Simulation summary

DFT (r2SCAN) predicts that the (Te_Si–C_Si) defect complex in diamond cubic silicon [Fd-3m] (charge +1, C3v symmetry, local vibrational mode: the only one, 2-fold degenerate) has a ¹²C→¹³C isotope shift of the harmonic frequency for the defect's C atom of -22.1 cm⁻¹.

r2SCAN on HSE06 geometries predicts that P_Hf in m-hafnium oxide (charge 0, spin 1/2, about C1 symmetry, nucleus: O with 3 Hf at 2.09 to 2.16 Å, 2.65 Å from the atom with the most spin) (remark: this charge is never the stable one) has an oxygen-17 quadrupole coupling constant (QCC) of 0.81 MHz and a site spin magnetisation (Voronoi-cell integration) of 0.044 electrons.

DD-PBE0 on HSE06 geometries predicts that the (Vac_P–Vac_In) defect complex in zinc-blende indium phosphide [F-43m] (charge +1, spin 1/2, about Cs symmetry, nucleus: P with 3 In at 2.55 to 2.56 Å, with the most spin) has a site spin magnetisation (Voronoi-cell integration) of 0.668 electrons.

optB88-vdW//rev-vdW-DF2 predicts that the reaction cyclo[C(CF3)CHC(CF3)OSiO]* → SiOC(CF3)(CHC(CF3)(O))* on Ir(211) (remark: not checked against measurements) has an energy of reaction with all species adsorbed separately of 0.05 eV.